Calculated properties

At the r²SCAN level, tetragonal GaInAg$_{4}$Li$_{2}$ (P4/mmm) shows a mean Bader basin volume (Li) of 3.5 Å³, a mean Bader basin volume (Ag) of 22.2 Å³, a mean Bader basin volume (In) of 21.4 Å³ and a mean Bader basin volume (Ga) of 16.3 Å³.
At the r2SCAN+U level, monoclinic Mn$_{3}$Cu$_{2}$O$_{8}$ (C2/m) shows a mean Bader basin volume (Cu) of 9.6 Å³, a mean Bader basin volume (Mn) of 6.7 Å³ and a mean Bader basin volume (O) of 11.5 Å³.
At the r²SCAN level, NiAs-type BiRh shows a mean Bader basin volume (Rh) of 18.9 Å³ and a mean Bader basin volume (Bi) of 23.1 Å³.
According to r2SCAN+rVV10, monoclinic C$_{30}$H$_{18}$F$_{12}$N$_{6}$P$_{2}$RhS$_{6}$ (C2/m) has a mean Bader basin volume (F) of 15.1 Å³.
At the r2SCAN+rVV10 level, rhombohedral ZrY$_{3}$K$_{3}$Se$_{8}$ (R$\bar{3}$m) shows a mean Bader basin volume (K) of 21.6 Å³, a mean Bader basin volume (Y) of 15.1 Å³, a mean Bader basin volume (Zr) of 13.7 Å³ and a mean Bader basin volume (Se) of 38.7 Å³.
According to r²SCAN, rhombohedral SnLi$_{4}$Sb$_{2}$ (R$\bar{3}$m) has a mean Bader basin volume (Li) of 4.1 Å³, a mean Bader basin volume (Sn) of 29.9 Å³ and a mean Bader basin volume (Sb) of 54.3 Å³.
At the r²SCAN level, monoclinic TiYO$_{3}$Br (C2/m) shows a mean Bader basin volume (Y) of 13.3 Å³, a mean Bader basin volume (Ti) of 7.1 Å³, a mean Bader basin volume (O) of 13.9 Å³ and a mean Bader basin volume (Br) of 32.4 Å³.
At the r2SCAN+U level, orthorhombic PdMgCuO$_{4}$ (Imma) shows a mean Bader basin volume (Cu) of 9.2 Å³, a mean Bader basin volume (Mg) of 5.4 Å³, a mean Bader basin volume (Pd) of 10.7 Å³ and a mean Bader basin volume (O) of 13.0 Å³.
At the r²SCAN level, monoclinic Au$_{6}$NbHf (C2/m) shows a mean Bader basin volume (Hf) of 12.8 Å³, a mean Bader basin volume (Nb) of 13.7 Å³ and a mean Bader basin volume (Au) of 19.2 Å³.
At the r²SCAN level, hexagonal Ga$_{2}$CoNb$_{6}$ (P$\bar{6}$2m) shows a mean Bader basin volume (Nb) of 16.4 Å³, a mean Bader basin volume (Co) of 15.8 Å³ and a mean Bader basin volume (Ga) of 17.9 Å³.
According to r2SCAN+rVV10, SrLaBi₂S₆ (P2₁/c, #14) has a mean Bader basin volume (Sr) of 19.4 Å³, a mean Bader basin volume (La) of 20.2 Å³, a mean Bader basin volume (Bi) of 22.4 Å³ and a mean Bader basin volume (S) of 27.3 Å³.
According to r²SCAN, NbMnNi6 (P4/mmm) has a mean Bader basin volume (Nb) of 12.0 Å³, a mean Bader basin volume (Mn) of 10.3 Å³ and a mean Bader basin volume (Ni) of 11.8 Å³.
According to r2SCAN+U+rVV10, monoclinic AlCoKCl$_{6}$ (C2) has a mean Bader basin volume (K) of 21.7 Å³, a mean Bader basin volume (Co) of 10.5 Å³, a mean Bader basin volume (Al) of 4.2 Å³ and a mean Bader basin volume (Cl) of 30.5 Å³.
According to r²SCAN, tetragonal Ag$_{6}$SrSi$_{2}$ (P4/mmm) has a mean Bader basin volume (Sr) of 18.1 Å³, a mean Bader basin volume (Ag) of 18.9 Å³ and a mean Bader basin volume (Si) of 19.6 Å³.
At the r²SCAN level, monoclinic Ba$_{2}$CaH$_{6}$P$_{4}$O$_{16}$ (P2$_{1}$/c) shows a mean Bader basin volume (Ba) of 24.4 Å³, a mean Bader basin volume (Ca) of 12.0 Å³, a mean Bader basin volume (H) of 1.3 Å³, a mean Bader basin volume (P) of 2.8 Å³ and a mean Bader basin volume (O) of 16.3 Å³.
At the r2SCAN+rVV10 level, tetragonal ordered Hg$_{0.5}$Cd$_{0.5}$S (I$\bar{4}$2d) shows a mean Bader basin volume (Hg) of 25.1 Å³, a mean Bader basin volume (Cd) of 20.5 Å³ and a mean Bader basin volume (S) of 27.8 Å³.
At the r²SCAN level, tetragonal In$_{2}$Ni$_{9}$Nd (P4/mbm) shows a mean Bader basin volume (Nd) of 18.0 Å³, a mean Bader basin volume (Ni) of 12.6 Å³ and a mean Bader basin volume (In) of 16.3 Å³.
At the r2SCAN+rVV10 level, monoclinic C$_{7}$H$_{6}$Cl$_{2}$N$_{4}$ (P2$_{1}$/c) shows a mean Bader basin volume (C) of 8.4 Å³, a mean Bader basin volume (H) of 6.2 Å³, a mean Bader basin volume (N) of 13.6 Å³ and a mean Bader basin volume (Cl) of 29.9 Å³.
At the r²SCAN level, monoclinic Al$_{11}$Mg$_{17}$Si (Cm) shows a mean Bader basin volume (Mg) of 8.3 Å³, a mean Bader basin volume (Al) of 35.3 Å³ and a mean Bader basin volume (Si) of 38.2 Å³.
At the r²SCAN level, tetragonal TaN (I4$_{1}$md) shows a mean Bader basin volume (Ta) of 11.6 Å³ and a mean Bader basin volume (N) of 10.0 Å³.
According to r2SCAN+rVV10, graphite (C) (P63/mmc) has a mean Bader basin volume (C) of 8.7 Å³.
According to r²SCAN, orthorhombic BiRhPu (Pnma) has a mean Bader basin volume (Pu) of 22.1 Å³, a mean Bader basin volume (Rh) of 22.1 Å³ and a mean Bader basin volume (Bi) of 25.5 Å³.
At the r²SCAN level, tetragonal Au$_{2}$Dy$_{5}$Sb (I4/mcm) shows a mean Bader basin volume (Dy) of 20.2 Å³, a mean Bader basin volume (Au) of 33.1 Å³ and a mean Bader basin volume (Sb) of 41.1 Å³.
At the r2SCAN+rVV10 level, triclinic C$_{14}$H$_{16}$CoN$_{6}$O$_{4}$S$_{2}$ (P$\bar{1}$) shows a mean Bader basin volume (Co) of 9.0 Å³, a mean Bader basin volume (C) of 9.7 Å³, a mean Bader basin volume (O) of 17.1 Å³, a mean Bader basin volume (N) of 15.7 Å³, a mean Bader basin volume (H) of 4.3 Å³ and a mean Bader basin volume (S) of 30.4 Å³.